compound & space group & case & method & remark & result \\
\hline
A-lanthana & - & substitutional Sn impurity at the La site, charge 0, spin 1/2, about C3v symmetry, nucleus: La with 7 O at 2.38 to 2.76 Å, 5.33 Å from the atom with the most spin, mean of 3 alike & r²SCAN on HSE06 geometries & this charge is never the stable one & net spin on the atom (in its Voronoi cell) 0.000 electrons \\
monoclinic HfO2 & P21/c & Al on Hf's site next to Lu on Hf's site, charge -1, spin 1/2, about C1 symmetry, nucleus: Hf with 7 O at 2.02 to 2.30 Å, 2.14 Å from the atom with the most spin & HSE06 & this charge is never the stable one; the isotropic part lacks core polarization & principal ¹⁷⁷Hf hyperfine value (smallest in size) -21.6 MHz; principal ¹⁷⁷Hf hyperfine value (middle in size) -23.7 MHz; principal ¹⁷⁷Hf hyperfine value (largest in size) -24.9 MHz \\
GeSe$_{2}$ in the amorphous state & - & reaction Se-Se + H2 → Se-H + H-Se of one molecule with one Se-Se bond, at one 2.31 Å bond picked for a low transition state and for a low product, with the attacked Se bonded to 1 Se and 1 Ge, and the leaving Se to 1 Se and 1 Ge at an angle of 100° to the bond & PBE0-D3(BJ) on r²SCAN+rVV10 geometries & a learned potential made the glass & computed gap of the cell at Γ (before the molecule comes) 2.25 eV; computed gap of the cell at Γ (with the molecule beside it, before it reacts) 2.24 eV; computed gap of the cell at Γ (in the product) 2.27 eV \\
polar orthorhombic (Pca21) Hf0.5Zr0.5O2 with S on 1.56% of the anion sites & - & stress-free, one quasi-random Hf16Zr16O63S cell & HSE06 & - & mean static permittivity (at fixed strain) 23.3; static permittivity along the long axis a (at fixed strain) 20.3; static permittivity along b (at fixed strain) 25.2; static permittivity along the polar axis c (at fixed strain) 24.3 \\
zinc-blende AlAs & F-43m & Te on As's site next to a vacancy of Al, charge -2 & r2SCAN & such values missed their lab check; one k-point can split like atoms by about 0.3 eV & initial-state As 3d binding-energy shift from the perfect crystal (mean over 3 atoms 2.8 Å from the defect's centre) -1.44 eV \\
3-atom magnesium cluster adsorbed on the α-cristobalite SiO$_{2}$(101) surface bearing 2.4 trimethylsiloxy and 2.4 OH groups per nm² & - & not reacted with the substrate & PBEsol & the same calculation in r2SCAN+rVV10 missed its lab check; may include a change of the surface itself; an atom lies within the surface; the flat form isn't level & energy of the heaped or upright form less the flat-lying form -0.21 eV \\
shorted capacitor of polar (Pca21) Hf0.5Zr0.5O2 (001) on Ti-ended TiN(111) and under Ta(110) & - & 8 cation planes thick, ordered alloy, rock-salt TiN and bcc Ta strained to fit the film, abrupt single-domain model, polarization counted from cubic fluorite, polarized away from the top interface, at the interface that the polarization points toward & r²SCAN+rVV10 & not checked against measurements; the film became distorted at an interface; the film reconstructed here & distance from the film's outermost cations to the electrode's first plane 2.63 Å; buckling of the electrode's first plane 0.19 Å; Bader charge of the nearer half of the electrode 5.92 e/nm²; mean Bader charge of the film's outermost O -1.42 e; greatest height of the film's O beyond its outermost cations 1.54 Å \\
free-standing GeO$_{2}$(110) thin film (rutile, P42/mnm, 6 cation layers) & - & 2 Y_Ge and 1 V_O in a bare 2×1 cell of 36 Å², dopants in the first subsurface cation layer & LDA on r²SCAN+rVV10 geometries & not checked against measurements & solution energy (taking up bixbyite Y2O3 and giving off rutile GeO2) 1.221 eV per Y; change on doping in the vacuum-level step (face near the dopants minus far face) -0.42 eV \\
NH$_{3}$ adsorbed on a silicon-terminated TaSi$_{2}$(10$\bar{1}$2) slab precovered with 7.9 nitrogen atoms per nm² & - & 1.53 nm² surface supercell & rev-vdW-DF2 & the surface itself rearranges; the search may have missed a lower arrangement of the layer; may include a further rebuilding of the surface & shortest bond from adsorbate N to surface Si 1.89 Å; longest N-H bond length within the adsorbate 1.09 Å \\
w-aluminum nitride & - & complex formed by a substitutional Ti impurity at the Al site and a substitutional Be impurity at the Al site, most stable configuration of each charge state & r2SCAN & not checked against measurements & lowest principal value of the elastic dipole (positive if it expands the crystal) (charge -1, Fermi level at the valence band top) -9.1 eV; middle principal value of the elastic dipole (positive if it expands the crystal) (charge -1, Fermi level at the valence band top) 5.4 eV; highest principal value of the elastic dipole (positive if it expands the crystal) (charge -1, Fermi level at the valence band top) 7.0 eV \\
GaAl3P4 & P-43m & Sb on Al's site, an ordered alloy & HSE06 & - & emission width at 300 K (hole capture at charge +1) 0.31 eV \\
clean (111) surface of iridium & - & C atom (in C7H9; bonded to H and 2 C, and to Ir of the surface; C-C 1.49 to 1.50 Å, C-surface Ir 2.12 Å) of the adsorbed product of the step Ru(EtCp)2 → Ru(EtCp)* + EtCp*, coverage 0.98 × 10¹⁴ cm⁻² & PBEsol ΔSCF on r²SCAN+rVV10 geometries & its lab check passed, but had no case like this; the product may have lower forms & core-level C 1s binding energy (from the Fermi level, calibrated to one measured line) 284.03 eV \\
α-Al$_{2}$O$_{3}$(0001) slab with a fluorinated surface holding 10.2 F per nm² & - & ligand transfer F* + GaCl3 → Cl* + GaFCl2, which hands Cl to a top Al atom (originally bonded to 2 O and 2 F), surface unit cell of 1.37 nm² & transition-state theory on r²SCAN+rVV10 & this method missed its lab check on barriers; a higher saddle may lie on the way; the products lie above the transition state; the starting site has a lower form & log10 of the rate constant of crossing the barrier in s⁻¹ (from the adsorbed state, 150 °C) 7.0; log10 of the rate constant of crossing the barrier in s⁻¹ (from the adsorbed state, 250 °C) 8.0; log10 of the rate constant of crossing the barrier in s⁻¹ (from the adsorbed state, 350 °C) 8.7 \\
short-circuited Mo(110)/Pca2_1-HfO$_{2}$(001)/Mo(110) heterostructure & - & 8 cation planes thick, bcc Mo strained to fit the film, abrupt single-domain model, polarization counted from cubic fluorite, with 1/2 O added for each outermost cation at its top interface, polarized away from the top interface & r²SCAN+rVV10 & not checked against measurements & out-of-plane polarization in the film's middle as a share of the bulk's 109 % \\
short-circuited Ru(0001)/Pca2_1-HfO$_{2}$(111)/Ru(0001) heterostructure & - & 6 cation planes thick, hcp Ru strained to fit the film, abrupt single-domain model, polarization counted from cubic fluorite, with 1/2 N added for each outermost cation at its top interface, polarized toward the top interface & PBEsol on r²SCAN+rVV10 geometries & not checked against measurements & shift of the top interface's electron barrier from the stoichiometric interface's 0.20 eV \\
Cl in-diffusion at the Mo/Si-terminated tetragonal MoSi$_{2}$(110) surface & - & 1.9 Cl/nm², surface → subsurface (2.15–4.3 Å), most stable sites & BEEF-vdW on rescaled rev-vdW-DF2 geometries & not checked against measurements; a lower route may have been missed; the saddle leads to a state with a displaced host atom & overall barrier (without zero-point energy) 9.95 eV \\